DFT-r2SCAN gives YGa3Al2 in C2/c an average volume per atom of 19 Å3/atom.
DFT-r2SCAN gives Mo4W5 in C2/m, No. 12 an ε_2^inter(3 eV) of 24 and an ε_2^inter(5 eV) of 26.
DFT-r2SCAN gives La2MnIr4Ga3 in P-4m2 a largest local spin moment inside an integration sphere of 3.76 Bohr magnetons.
DFT-r2SCAN gives CaHf4P6O24 in R-3, No. 148 an E_coh (SOC) of 6.32 eV atom⁻¹.